| Crystal | System | Theory | Result |
|---|---|---|---|
| cubic zinc-blende ZnO with 8.33% of the cations substituted by Li and 8.33% by Sc | stress-free, one quasi-random Zn40Li4Sc4O48 cell | r²SCAN+rVV10 | mean Bader charge of Zn 1.27 e; mean Bader charge of Sc 2.00 e; mean Bader charge of Li 0.89 e; mean Bader charge of O -1.30 e |
| layered hexagonal (held flat) ZnO with S on 8.33% of the anion sites | stress-free, Zn48O44S4 cell | r²SCAN+rVV10 | mean Bader charge of Zn 1.28 e; mean Bader charge of O -1.31 e; mean Bader charge of S -1.01 e |
| Zr-substituted ZnO in the rocksalt structure (cation-site occupancy: 2.08% Zr, 2.08% compensating vacancies) | stress-free, one quasi-random Zn46ZrO48 cell | r²SCAN+rVV10 | mean Bader charge of Zn 1.34 e; mean Bader charge of Zr 2.63 e; mean Bader charge of O -1.33 e |
| zinc blende polymorph of Zn0.67Mg0.33O with an anion-site S fraction of 8.33% | stress-free, one quasi-random Zn32Mg16O44S4 cell | r²SCAN+rVV10 | mean Bader charge of Zn 1.23 e; mean Bader charge of Mg 1.73 e; mean Bader charge of O -1.43 e; mean Bader charge of S -1.00 e |